{"formula": "AmReH9 (americium rhenium hydride)", "sg": "P6_3/mmc", "xc": "DFT (r2SCAN)", "Js [T]": 0.87}
{"formula": "Sc-Zr-Ni-Sn compound ScZr4Ni5Sn5", "sg": "R3m", "xc": "DFT (r2SCAN)", "density of states at the Fermi energy [per eV per atom]": 0.30}
{"formula": "Mg3SeS2", "sg": "Cc", "xc": "DFT (r2SCAN)", "shear modulus [GPa]": 20.0, "E [GPa]": 53.5, "Poisson's coefficient ν": 0.34, "mass per unit volume [g/cm³]": 2.51, "bulk modulus −V(∂P/∂V) [GPa]": 56.2, "universal elastic anisotropy index": 1.3}
{"formula": "CaAu2Si (calcium gold silicide)", "sg": "Cmcm", "xc": "DFT (r2SCAN)", "reflectance (λ = 450 nm) [%]": 54, "reflectance (λ = 550 nm) [%]": 48, "reflectance (λ = 633 nm) [%]": 49, "reflectance (λ = 650 nm) [%]": 52}
{"formula": "ErAgP2Se6", "sg": "P-31c", "xc": "r²SCAN+rVV10", "shear modulus [GPa]": 14.4, "E [GPa]": 36.7, "Poisson's coefficient ν": 0.27, "mass per unit volume [g/cm³]": 5.35, "bulk modulus −V(∂P/∂V) [GPa]": 23.5, "universal elastic anisotropy index": 1.3}
{"formula": "Ra2OIF", "sg": "C2/m", "xc": "r²SCAN+rVV10", "shortest Ra–O distance [Å]": 2.61, "shortest Ra–F distance [Å]": 2.66, "shortest Ra–I distance [Å]": 3.74}
{"formula": "Dy5S7 (dysprosium sulfide)", "sg": "C2/m", "xc": "DFT (r2SCAN)", "L* value": 46, "colour parameter a*": 0.00, "b* (CIELAB color)": -9, "CIELAB chroma C*": 9}
{"formula": "La2Ni4P3 (lanthanum nickel phosphide)", "sg": "I-4m2", "xc": "DFT (r2SCAN)", "density of states at the Fermi energy [per eV per atom]": 0.28}
{"formula": "KCdPuCl6 (potassium cadmium plutonium chloride)", "sg": "P-31c", "xc": "r²SCAN+rVV10", "unsigned on-site spin magnetic moment (Pu, w/ SOC) [μ_B]": 4.55, "net spin magnetisation including spin-orbit coupling [μB per formula unit]": 4.86}
{"formula": "Ti-Rh-Ir compound Ti2Rh5Ir", "sg": "Amm2", "xc": "DFT (r2SCAN)", "L* value": 84, "colour parameter a*": -2, "b* (CIELAB color)": -3, "CIELAB chroma C*": 4}
{"formula": "Zn2In2O5 (zinc indium oxide)", "sg": "P6_3/mmc", "xc": "DFT (r2SCAN)", "Pugh's ratio B/G": 3.29, "vl [km s⁻¹]": 5.86, "shear wave velocity [km s⁻¹]": 2.73, "average speed of sound [km s⁻¹]": 3.07, "ΘD [K]": 390, "glass limit of κ_lat [W m-1 K-1]": 1.1}
{"formula": "C16H15N3OS", "sg": "P-1", "xc": "r²SCAN+rVV10", "energy above the convex hull [meV atom⁻¹]": 218, "cohesive energy per atom [eV per atom]": 5.01, "mass per unit volume [g/cm³]": 1.42}
{"formula": "Mn2Co6C (manganese cobalt carbide)", "sg": "Fm-3m", "xc": "DFT (r2SCAN)", "cell volume per atom [Å³ per atom]": 10.6}
{"formula": "Mg4HfIn7", "sg": "P-3m1", "xc": "DFT (r2SCAN)", "interband contribution to ε2 at 0.5 eV": 77, "interband contribution to ε2 at 0.75 eV": 107, "interband contribution to ε2 at 1 eV": 90, "interband contribution to ε2 at 1.25 eV": 71, "interband contribution to ε2 at 1.5 eV": 46, "interband contribution to ε2 at 2 eV": 30}
{"formula": "Zr3C2N", "sg": "I4/mmm", "xc": "DFT (r2SCAN)", "reflectance dip wavelength [nm]": 680, "reflectance at the dip [%]": 29}
{"formula": "Ca6In5Sn", "sg": "Cmmm", "xc": "DFT (r2SCAN)", "Sn 5p electron count per atom (filled states)": 3.6, "centre of gravity of the occupied Sn 5p states with respect to the Fermi energy [eV]": -1.83}
{"formula": "Hf-V-Pd compound HfVPd14", "sg": "P4/mmm", "xc": "DFT (r2SCAN)", "magnitude of the V quadrupole coupling constant [MHz]": 1.18, "highest-frequency V NQR line [MHz]": 0.253}
{"formula": "ordered Ba0.2Sr0.8O", "sg": "C2/m", "xc": "DFT (r2SCAN)", "cell volume per atom [Å³ per atom]": 18.0}
{"formula": "Ca-Sc-Ir compound CaScIr", "sg": "P4/nmm", "xc": "DFT (r2SCAN)", "L* value": 69, "colour parameter a*": 19, "b* (CIELAB color)": 1, "CIELAB chroma C*": 19}
{"formula": "NiAl2Se4 (nickel aluminum selenide)", "sg": "R-3m", "xc": "r²SCAN+rVV10", "CBM effective mass [m₀]": 2.10}
{"formula": "AgVO(AsO4)", "sg": "C2/c", "xc": "r²SCAN+U", "CBM effective mass [m₀]": 1.70}
{"formula": "Y6PtAs2S3", "sg": "C2/m", "xc": "DFT (r2SCAN)", "Re(ε) at 633 nm": 0.96, "imaginary relative permittivity (2nk) at 633 nm": 5.0}
{"formula": "La6ZnSn2", "sg": "P-62m", "xc": "DFT (r2SCAN)", "total DOS at the Fermi energy calculated with SOC [per eV per atom]": 0.73}
{"formula": "Sc-Ru-Pd-Sn compound ScRuPdSn", "sg": "F-43m", "xc": "DFT (r2SCAN)", "Js [T]": 0.027, "spin polarisation at the Fermi level [%]": -6}